compound  space group  case  functional  result
WSiC2  P63mc  uniaxial strain ε = -1.5% along [11-20]  PBE  mean density of states in a window of roughly ±0.2 eV centred on E_F 0.369 states/eV per atom; strain energy 3.112 meV/atom; applied uniaxial stress (σ > 0 for tension) -5.271 GPa
1T-PdS2  -  -  rev-vdW-DF2  mean density of states in a window of roughly ±0.2 eV centred on E_F 0.328 states/eV per atom; average band velocity magnitude at E_F 4.390 10⁵ m/s; free-carrier plasma energy averaged over all directions 3.416 eV; Drude ħω_p (ab-plane component) 3.543 eV; Drude plasma frequency for light polarized along c 3.145 eV; orientationally averaged ρλ figure of merit 20.59 10⁻¹⁶ Ω m²